crystal & symmetry & method & result \\
\hline
Na2CoSe2 & Ibam & r²SCAN & rms displacement at 298 K (Na, a) 0.167 Å; rms displacement at 298 K (Na, b) 0.155 Å; rms displacement at 298 K (Na, c) 0.169 Å; rms displacement at 298 K (Co, a) 0.120 Å; rms displacement at 298 K (Co, b) 0.129 Å; rms displacement at 298 K (Co, c) 0.116 Å \\
FeSb$_{2}$O$_{6}$ & No. 136 & r2SCAN+U & rms displacement at 298 K (Fe, c) 0.056 Å; rms displacement at 298 K (Fe, perpendicular to c) 0.069 Å; rms displacement at 298 K (Sb, c) 0.046 Å; rms displacement at 298 K (Sb, perpendicular to c) 0.052 Å; rms displacement at 298 K (O, c) 0.063 Å; rms displacement at 298 K (O, perpendicular to c) 0.078 Å \\
CsBi$_{2}$CuS$_{4}$ & No. 36 & r2SCAN+rVV10 & rms displacement at 298 K (Cu, a) 0.120 Å; rms displacement at 298 K (Cu, b) 0.147 Å; rms displacement at 298 K (Cu, c) 0.152 Å; rms displacement at 298 K (S, a) 0.109 Å; rms displacement at 298 K (S, b) 0.119 Å; rms displacement at 298 K (S, c) 0.137 Å \\
BaLa$_{2}$MnSe$_{5}$ & No. 140 & r2SCAN+rVV10 & rms displacement at 298 K (Ba, c) 0.131 Å; rms displacement at 298 K (Ba, perpendicular to c) 0.117 Å; rms displacement at 298 K (La, c) 0.102 Å; rms displacement at 298 K (La, perpendicular to c) 0.092 Å; rms displacement at 298 K (Mn, c) 0.086 Å; rms displacement at 298 K (Mn, perpendicular to c) 0.111 Å \\
ilmenite magnesium metastannate & - & r²SCAN & rms displacement at 298 K (Mg, c) 0.073 Å; rms displacement at 298 K (Mg, perpendicular to c) 0.071 Å; rms displacement at 298 K (Sn, c) 0.060 Å; rms displacement at 298 K (Sn, perpendicular to c) 0.054 Å; rms displacement at 298 K (O, c) 0.073 Å; rms displacement at 298 K (O, perpendicular to c) 0.069 Å \\
W2SeS3 & Pm & r2SCAN+rVV10 & rms displacement at 298 K (S, a) 0.070 Å; rms displacement at 298 K (S, b) 0.070 Å; rms displacement at 298 K (S, c) 0.079 Å \\
Na$_{2}$Ti$_{2}$As$_{2}$O & No. 139 & r²SCAN & rms displacement at 298 K (Na, c) 0.123 Å; rms displacement at 298 K (Na, perpendicular to c) 0.129 Å; rms displacement at 298 K (Ti, c) 0.093 Å; rms displacement at 298 K (Ti, perpendicular to c) 0.079 Å; rms displacement at 298 K (As, c) 0.084 Å; rms displacement at 298 K (As, perpendicular to c) 0.085 Å \\
Ba8Zr3Sb4O24 & I4/mmm & r²SCAN & rms displacement at 298 K (O, c) 0.087 Å; rms displacement at 298 K (O, perpendicular to c) 0.087 Å \\
ordered Rb$_{0.5}$K$_{0.5}$CdP & No. 164 & r2SCAN+rVV10 & rms displacement at 298 K (P, c) 0.178 Å; rms displacement at 298 K (P, perpendicular to c) 0.098 Å \\
magnesium germanium diarsenide & No. 122 & r²SCAN & rms displacement at 298 K (Mg, c) 0.126 Å; rms displacement at 298 K (Mg, perpendicular to c) 0.114 Å; rms displacement at 298 K (Ge, c) 0.093 Å; rms displacement at 298 K (Ge, perpendicular to c) 0.097 Å; rms displacement at 298 K (As, c) 0.105 Å; rms displacement at 298 K (As, perpendicular to c) 0.097 Å \\
dibarium ferrite & No. 74 & r2SCAN+U & rms displacement at 298 K (O, a) 0.095 Å; rms displacement at 298 K (O, b) 0.093 Å; rms displacement at 298 K (O, c) 0.098 Å \\
SrAgO$_{2}$ & No. 12 & r²SCAN & rms displacement at 298 K (Ag, a) 0.087 Å; rms displacement at 298 K (Ag, b) 0.092 Å; rms displacement at 298 K (Ag, c) 0.115 Å; rms displacement at 298 K (Sr, a) 0.083 Å; rms displacement at 298 K (Sr, b) 0.098 Å; rms displacement at 298 K (Sr, c) 0.087 Å \\